HSE06 predicts that NaCeBr4 (C2/m, no. 12) has a theoretical energy band gap of 4.15 eV.
r2SCAN predicts that Hf4IrPd (P4/mcc, no. 124) has a ħω_p (intraband, unscreened) of 2.19 eV, a lowest of the three principal unscreened plasma energies of 2.02 eV, a lowest plasmon energy of 15.44 eV, a −ε_1/ε_2 at 633 nm of 0.25, an α_s (opaque sample) of 39 % and a T_lum (film thickness 10 nm) of 26 %.
r2SCAN predicts that Ru2GaAl (P4/mmm, no. 123) has a volume per atom of 13.4 Å^3/atom.
r2SCAN shifted to the HSE06 gap gives CaBiO2At (I4mm, no. 107) a theoretical absorption threshold measured from the band-gap energy of 0.46 eV, a direct-transition absorption onset at α = 10 × 10⁴ cm⁻¹ of 3.27 eV, an α_direct at λ = 589 nm of 0.00 per μm and an ideal solar cell efficiency η (thickness L = 0.5 μm, direct absorption) of 11.8 %.
r2SCAN+rVV10 predicts that BiScS3 (P2_1/m, no. 11) has an elastic stiffness constant C11 of 70.8 GPa, an elastic stiffness constant C12 of 29.8 GPa, an elastic stiffness constant C13 of 28.3 GPa, an elastic stiffness constant C22 of 104 GPa, an elastic stiffness constant C23 of 25.2 GPa and an elastic stiffness constant C33 of 74.7 GPa.
r2SCAN+U predicts that MgTi4O8 (P1, no. 1) has a ρ of 3.64 g cm⁻³.
r2SCAN predicts that Sr5CaO6 (C2/m) has a formation energy from the elements of -3.00 eV per atom.
r2SCAN+U gives CaFeF4 (C2/c, no. 15) a theoretical smallest valence-to-conduction band separation at the same k-point of 3.23 eV.
r2SCAN gives Sr2Sn3O8 (P6_3mc, no. 186) an electron eff. mass (ab plane) of 0.32 m0 and an electron effective mass m_e* along the c direction of 0.49 m0.
r2SCAN gives Ta4Ni2N (Fd-3m, no. 227) a compression modulus of 260 GPa.
r2SCAN+rVV10 shifted to the HSE06 gap predicts that C6H8N4O4 (Cc) has a static refractive index n(0) of 1.74, a high-frequency dielectric constant of 3.04, a refractive index at 589 nm of 1.78, a birefringence Δn at long wavelengths of 0.270, a refractive-index anisotropy at 589 nm of 0.292 and an Abbe number of 28.
r2SCAN+rVV10 predicts that Ge5Te4S (Imm2, no. 44) has a mean atoms-in-molecules (AIM) charge on Ge of 0.48 e, a mean atoms-in-molecules (AIM) charge on Te of -0.39 e and a mean atoms-in-molecules (AIM) charge on S of -0.84 e.
r2SCAN gives Hf2RuAl3 (R-3m, no. 166) a plasma frequency ω_p of 4.01 eV, a Fermi velocity v_F (rms) of 3.79 ×10⁵ m/s, a ρ_0 × λ of 12.3 ×10⁻¹⁶ Ω m², a minimum plasma frequency of 3.81 eV, a maximum Drude plasma frequency of 4.37 eV and a ρλ product along the best axis of 10.4 ×10⁻¹⁶ Ω m².
r2SCAN predicts that NiRuAl2 (P4/mmm, no. 123) has a width of the energy range where the principal components of Re ε differ in sign of 0.00 eV and a mean imaginary part of the interband dielectric function from 800 to 2500 nm of 27.
r2SCAN gives Li2MnHfS4 (P2/m) an electron DOS effective mass of 1.1 m0, a conduction band effective density of states N_c at 300 K of 2.8e+19 per cm³, an E(next same-spin CB) − E(lowest CB) of 0.58 eV, a hole effective mass m_h* of 0.97 m0, a m_dh* of 1.8 m0 and an effective DOS N_v (T = 300 K) of 6.3e+19 per cm³.
r2SCAN predicts that Pd6Cu5Au (Cmmm, no. 65) has an imaginary dielectric function ε_2 (interband only) at 0.5 eV of 33, an imaginary dielectric function ε_2 (interband only) at 0.75 eV of 27, an imaginary dielectric function ε_2 (interband only) at 1 eV of 23, an imaginary dielectric function ε_2 (interband only) at 1.25 eV of 23, an imaginary dielectric function ε_2 (interband only) at 1.5 eV of 27 and an imaginary dielectric function ε_2 (interband only) at 2 eV of 18.
r2SCAN predicts that Bi3AlSb2O11 (Pc, no. 7) has an average Bader volume of Bi of 17.6 Å³, an average Bader volume of Al of 3.3 Å³, an average Bader volume of Sb of 8.9 Å³ and an average Bader volume of O of 12.6 Å³.
r2SCAN shifted to the HSE06 gap with spin–orbit coupling predicts that Bi3Se2S2Cl (C2/m, no. 12) has a static refractive index n(0) of 4.04, a high-frequency dielectric constant of 16.3, a refractive index at 589 nm of 4.63, a birefringence Δn at long wavelengths of 0.360, a refractive-index anisotropy at 589 nm of 1.257 and a direct-transition absorption onset at α = 1 × 10⁴ cm⁻¹ of 0.73 eV.
r2SCAN predicts that TaNbPtAu (P4mm, no. 99) has a ħω_p (intraband, unscreened) of 3.56 eV, a lowest of the three principal unscreened plasma energies of 2.52 eV, a lowest plasmon energy of 14.58 eV, an α_s (opaque sample) of 45 %, a T_lum (film thickness 10 nm) of 18 % and a width of the energy range where the principal components of Re ε differ in sign of 0.00 eV.
r2SCAN gives ThMn12-type YCo12 an average Bader volume of Y of 13.6 Å³ and an average Bader volume of Co of 12.0 Å³.
r2SCAN predicts that Hf4TaC5 (R-3m) has a compression modulus of 264 GPa.
r2SCAN+rVV10 gives NaTlZnI4 (P21/m) a thallium 6s occupation number per atom of 2.0, a VBM-referenced center of mass of the occupied Tl 6s partial DOS of -4.02 eV, a thallium 6p occupation number per atom of 0.9, a zinc 3d occupation number per atom of 10, a VBM-referenced center of mass of the occupied Zn 3d partial DOS of -6.17 eV and an iodine 5p occupation number per atom of 5.5.
r2SCAN+U predicts that Ba4MnSn3O12 (Im-3m, no. 229) has an abs(m_spin) on Mn (SOC) of 2.73 μ_B and a net spin magnetisation including spin-orbit coupling of 3.00 μB per formula unit.
r2SCAN predicts that Ce3Ru4Ge13 (P4_2mc, no. 105) has a germanium 4s occupation number per atom of 1.4, a band center ε_4s − E_F of occupied Ge states of -8.26 eV, a germanium 4p occupation number per atom of 2.5 and a band center ε_4p − E_F of occupied Ge states of -3.05 eV.
r2SCAN gives Ti2GaC (R-3m, no. 166) a compression modulus of 148 GPa.
r2SCAN gives Fe6NiGe6 (Immm, no. 71) a formation energy from the elements of 0.03 eV per atom.
As measured, GaAs (F-43m) has an electron mass of 0.067 m_e (zinc blende, 0 K). r2SCAN predicts that zinc-blende GaAs (F-43m) has an average electron effective mass of 0.06 m0.
HSE06 predicts that Tl2MnSnTe4 (I-42m) has a theoretical energy band gap of 0.91 eV.
r2SCAN+rVV10 shifted to the HSE06 gap predicts that Pb2SnS4 (Cmmm) has a theoretical absorption threshold measured from the band-gap energy of 0.94 eV, a direct-transition absorption onset at α = 10 × 10⁴ cm⁻¹ of 2.56 eV, an α_direct at λ = 589 nm of 3.7 per μm and an ideal solar cell efficiency η (thickness L = 0.5 μm, direct absorption) of 11.0 %.
r2SCAN+rVV10 predicts that YAlSe3 (Ama2, no. 40) has a formation energy from the elements of -1.56 eV per atom.
r2SCAN+rVV10 gives C10H20O2Si (P-1) a shear modulus of 7.4 GPa, a Young's modulus of elasticity of 18.6 GPa, a Poisson's coefficient ν of 0.27, a ρ of 1.30 g cm⁻³, a bulk modulus (K) of 13.0 GPa and a universal anisotropy factor A_U of 2.4.
r2SCAN predicts that NiPdZn2 (Fm-3m, no. 225) has an imaginary dielectric function ε_2 (interband only) at 3 eV of 8.5 and an imaginary dielectric function ε_2 (interband only) at 5 eV of 6.0.